We ran PET-OMat-S (machine-learned potential) on a (100)-oriented surface of PtPdSn$_8$ (C222, no. 21) (thickness t = 13.1 Å) and found that its surface energy is 0.6 J/m2.
When a (110)-oriented surface of MgPb (P4/mmm, no. 123) (thickness t = 10.4 Å) is calculated with DFT-LDA, the surface energy is 0.6 J/m2.
We ran PBE+D3 on a (11$\bar{2}$0)-oriented surface of ordered GaP$_{0.8}$As$_{0.2}$ (R3m, no. 160) (thickness t = 5.8 Å) (remark: doubtful: it includes the strain energy of another functional's geometry) and found that its surface energy is 1.0 J/m2.
We ran r2SCAN meta-GGA on the (001) surface of C54 TiSi2 (Fddd) (12.8 Å film) (remark: doubtful: it includes the strain energy of another functional's geometry) and found that its surface energy is 2.0 J/m2.
We ran SevenNet-0 (machine-learned potential) on a (10$\bar{1}$0)-oriented surface of wurtzite ZnSe (P6$_3$mc, no. 186) (thickness t = 13.8 Å) and found that its surface energy is 0.3 J/m2. When ZnSe (F-43m) is measured, the surface energy is 0.6 J/m² ((110) face, fracture energy, fracture experiments).
When the (010) surface of TaNbAsP (Imm2) (5.2 Å film) is calculated with DFT (PBE), the surface energy is 2.5 J/m2.
We ran LDA+U on the (110) surface of YVO4 (I41/amd) (5.0 Å film) (remark: doubtful: it includes the strain energy of another functional's geometry) and found that its surface energy is 1.0 J/m2.
We ran DFT (PBE) on the (10-10) surface of ZrN (P63/mmc) (5.5 Å film) (remark: doubtful: it includes the strain energy of another functional's geometry) and found that its surface energy is 2.1 J/m2.
We ran DFT (PBEsol) on a (010)-oriented surface of PtNiSi$_2$ (Pmc2$_1$, no. 26) (thickness t = 5.9 Å) (remark: doubtful: it includes the strain energy of another functional's geometry) and found that its surface energy is 2.4 J/m2.
When a (001)-oriented surface of ε-FeSi-type NiSi (thickness t = 6.7 Å) is calculated with r2SCAN meta-GGA (remark: doubtful: it includes the strain energy of another functional's geometry), the surface energy is 1.0 J/m2.
When the (100) surface of YCuCoP2 (I-4m2) (3.9 Å film) is calculated with DFT (PBEsol) (remark: doubtful: it includes the strain energy of another functional's geometry), the surface energy is 1.4 J/m2.
When a (100)-oriented surface of ZrCuSiAs (P4/nmm, no. 129) (thickness t = 5.5 Å) is calculated with DFT-LDA (remark: doubtful: it includes the strain energy of another functional's geometry), the surface energy is 2.2 J/m2.